First-principles data

crystal & system & method & remark & ¹⁷O quadrupole coupling constant (C_Q) [MHz] & EFG asymmetry parameter η \\
\hline
amorphous InGaZnO4 & O atom (bonded to 2 In and 1 Ga at 1.83 to 2.21 Å), defect-free, quenched sample 8 & r2SCAN & such values missed their lab check; a learned potential made the glass & -5.01 & 0.69 \\